Computed values

r²SCAN+rVV10 run on amorphous SiO2 with 4.1×10¹⁴ OH/cm², reaction Mo(CO)6 → Mo(CO)5* + CO, slab cell with a surface area of 1.45 nm² (remark: one patch of a glass that a learned potential made; the slab has a lower form) finished: transition-state Bader charge of the reacting O atom = -1.49 e, transition-state Bader charge of the reacting Mo atom = 1.46 e, transition-state Bader charge of the reacting C atom = 1.17 e
r²SCAN+rVV10 run on amorphous Al2O3 with 7.2×10¹⁴ OH/cm², reaction O-H* + AlMe2(OiPr) → O-AlMe(OiPr)* + CH4 (AlMe2(OiPr) = isopropoxodimethylaluminium) at a full inhibitor layer of aniline (bound by aniline + OH* → C6H6N* + H2O; 4.5 per nm²), slab cell with a surface area of 1.11 nm² (remark: one patch of a glass that a learned potential made; the slab has a lower form) finished: transition-state Bader charge of the reacting O atom = -1.57 e, transition-state Bader charge of the reacting H atom = 0.48 e, transition-state Bader charge of the reacting Al atom = 2.48 e, transition-state Bader charge of the reacting C atom = -0.68 e